DFT results

| Crystal | Space group | Case | Functional | Remark | Result | observed |
|---|---|---|---|---|---|---|
| CaF2 | Fm-3m | (111) surface, 6.2 Å film | r2SCAN | - | E_vac − E_VBM 8.47 eV | CaF2 (Fm-3m): ionisation energy = 11.96 eV (printed as work function, Fermi energy plus half the gap) |
| face-centered cubic Rh(311) surface | - | t_film = 8.0 Å | PBEsol | - | electronic density of states near the Fermi level (within about 0.2 eV) 1.718 states/eV per atom | - |
| orthorhombic ordered GeS0.5Se0.5 | No. 31 | neutral selenium-on-sulfur antisite defect (Se(S)), supercell of 32 atoms | rev-vdW-DF2 | - | average outward movement of the atoms coordinating the defect site 0.082 Å; greatest distance moved by any host atom 0.088 Å | - |
| trigonal WTaC | No. 156 | neutral vacant tantalum site (Va(Ta)), supercell of 27 atoms | PBEsol | - | electronic density of states near the Fermi level (within about 0.4 eV) 0.430 states/eV per atom | - |
| rhombohedral BAlAsSb(11-20) surface | No. 160 | t_film = 3.8 Å | MACE-MPA-0 (machine-learned potential) | - | specific surface energy 0.52 J m⁻² | - |
| trigonal AlGaInSb3(11-20) surface | No. 156 | t_film = 4.5 Å | PBE | - | mean NN distance 2.681 Å; distance between the top and bottom atomic planes of the slab 3.123 Å; shortest interatomic contact 2.645 Å | - |
| orthorhombic SiO2(100) surface | No. 33 | t_film = 10.2 Å | PET-MAD-S 1.6 (machine-learned potential) | - | specific surface energy 2.20 J m⁻² | SiO2 (amorphous): mean surface energy = 0.259 J/m² (296 K, heat of solution) |
| AuPt | - | film, in (110) orientation,, t_film ≈ 12 Å, surface ∥ parent {100}_cubic, outermost Au → Ag | PW91 | - | calculated energy band gap 0.00 eV | - |
| monoclinic TiGeSi(001) surface | No. 13 | t_film = 6.5 Å | r2SCAN | doubtful: it includes the strain energy of another functional's geometry | specific surface energy 1.77 J m⁻² | - |
| Nb3CP2 | R32 | neutral O interstitial, 24-atom cell, from the pure elements | MACE-MPA-0 (machine-learned potential) | - | formation energy -0.43 eV | - |
| cubic ordered SrTe0.75Se0.25 | No. 221 | - | PBEsol | - | relative permittivity ε_r (electronic contribution, averaged over directions) 6.056; mean long-wavelength refractive index 2.461; birefringence n_∥ − n_⊥ relative to the optic axis 0.000 | - |
| hexagonal MoW2NbS8 | No. 187 | neutral vacant tungsten site (Va(W)), supercell of 36 atoms | PBE+D3(BJ) | - | average outward movement of the atoms coordinating the defect site 0.001 Å; greatest distance moved by any host atom 0.304 Å | - |
| rhombohedral ZrHfCN | No. 160 | - | SevenNet-l3i5 (machine-learned potential) | - | formation enthalpy -1.40 eV atom⁻¹ | - |
| MgAl2S4 | Pnma | Hg substituting for Al (4-fold site), 1 in 8 | r2SCAN | doubtful: it includes the strain energy of another functional's geometry | energy of substitution 4.54 eV | - |
| tetragonal CdCs2Cl2F2 | No. 139 | - | PBE | - | hole effective mass m_h* harmonically averaged over directions 0.868 m₀ | - |
| monoclinic ordered Hf0.25Zr0.75Si0.75Ge0.25 | No. 6 | - | r2SCAN | - | electronic density of states near the Fermi level (within about 0.4 eV) 0.281 states/eV per atom | - |